Computed values

DFT (PBEsol) run on Ni4MgSb (C2/m, monoclinic), constrained to the Ni4ZnSb lattice finished: density of states N(E) averaged over approximately EF ± 0.2 eV = 0.653 states/eV per atom
r2SCAN+D3(BJ) run on 2H-WS2, at p = 4 GPa finished: (V − V0)/V0 = -6.038 %
HSE06 hybrid DFT run on Cs3ReO4 (I-42m, tetragonal) finished: theoretical smallest direct gap = 3.333 eV
HSE06 hybrid DFT run on LiZnPSe4 (I-4) finished: theoretical smallest direct gap = 3.148 eV